{"formula": "KCu4AsS4", "sg": "P21", "xc": "revPBE", "remark": "it relaxed far from the starting structure", "formation energy per atom [eV per atom]": -0.34}